Simulation summary

When a 4-layer stack of WS2 in AbA BcB CbC AcA stacking (sites lettered from the bottom, anions in capitals) is calculated with optB86b-vdW (remark: not checked against measurements), the vdW gap d_vdW between layers 1 and 2 from the bottom (atomic plane to atomic plane) is 3.066 Å, the vdW gap d_vdW between layers 2 and 3 from the bottom (atomic plane to atomic plane) is 3.071 Å and the vdW gap d_vdW between layers 3 and 4 from the bottom (atomic plane to atomic plane) is 3.066 Å.
We ran optB86b-vdW on a 5-layer stack of BN in Ab Bc Ab Ba Ac stacking (anion positions in capital letters, lowest atomic plane first) (remark: not checked against measurements) and found that its vdW gap d_vdW between layers 1 and 2 from the bottom (atomic plane to atomic plane) is 3.258 Å, its vdW gap d_vdW between layers 2 and 3 from the bottom (atomic plane to atomic plane) is 3.247 Å, its vdW gap d_vdW between layers 3 and 4 from the bottom (atomic plane to atomic plane) is 3.259 Å and its vdW gap d_vdW between layers 4 and 5 from the bottom (atomic plane to atomic plane) is 3.255 Å.
When 4-layer MoS2 with AbA BcB CaC BcB stacking (anion positions in capital letters, lowest atomic plane first) is calculated with LDA (remark: not checked against measurements), the vdW gap d_vdW between layers 1 and 2 from the bottom (atomic plane to atomic plane) is 2.890 Å, the vdW gap d_vdW between layers 2 and 3 from the bottom (atomic plane to atomic plane) is 2.895 Å and the vdW gap d_vdW between layers 3 and 4 from the bottom (atomic plane to atomic plane) is 2.890 Å.
We ran optB86b-vdW on 5L WSe2 (AbA/CaC/AbA/CaC/AbA stacking) (anion positions in capital letters, lowest atomic plane first) (remark: not checked against measurements) and found that its vdW gap d_vdW between layers 1 and 2 from the bottom (atomic plane to atomic plane) is 3.199 Å, its vdW gap d_vdW between layers 2 and 3 from the bottom (atomic plane to atomic plane) is 3.198 Å, its vdW gap d_vdW between layers 3 and 4 from the bottom (atomic plane to atomic plane) is 3.198 Å and its vdW gap d_vdW between layers 4 and 5 from the bottom (atomic plane to atomic plane) is 3.199 Å.